crystal	system	method	remark	result
non-crystalline SiO₂ bearing 4.1 fluorine atoms per nm²	etch step (*O)SiF3 + CF4(g) → *OCF3 + SiF4(g) (CF4 breaking the last Si-O back bond; once the site has reacted with 1 HF), Si center with bond distances of 1.56, 1.57 and 1.57 Å to F and 1.61 Å to O before reaction, 1.61 Å bond cleaved, 1.45 nm² simulation cell	transition-state theory on RPBE//r2SCAN+rVV10	r2SCAN+rVV10 missed its lab check on barriers; one patch of a glass that a learned potential made; one site of one small amorphous model; the surface is metastable, as it has a lower form	log10 of the rate of crossing the barrier in s⁻¹ (from the gas at 1 Torr, per free site, 25 °C) -63.8; log10 of the rate of crossing the barrier in s⁻¹ (from the gas at 1 Torr, per free site, 250 °C) -35.8; log10 of the rate of crossing the barrier in s⁻¹ (from the gas at 1 Torr, per free site, 600 °C) -20.7
otherwise H-covered Si(001)-(2×1) with SB steps (rebonded)	reaction Si3H8(g) → SiH(SiH3)2* + H* (dissociative adsorption) at the two atoms of the upper terrace's last dimer (bare Si and bare Si), 4.73 nm² slab cell	transition-state theory on r2SCAN+rVV10	this method missed its lab check on barriers	log10 of the rate of crossing the barrier in s⁻¹ (from the gas at 1 Torr, per free site, 400 °C) 2.1; log10 of the rate of crossing the barrier in s⁻¹ (from the gas at 1 Torr, per free site, 600 °C) 1.8; log10 of the rate of crossing the barrier in s⁻¹ (from the gas at 1 Torr, per free site, 800 °C) 1.6; log10 of the rate of crossing the barrier in s⁻¹ (from the gas at 1 Torr, per free site, 1000 °C) 1.6; log10 of the rate constant of crossing the barrier in s⁻¹ (from the adsorbed state, 400 °C) 10.8; log10 of the rate constant of crossing the barrier in s⁻¹ (from the adsorbed state, 600 °C) 11.1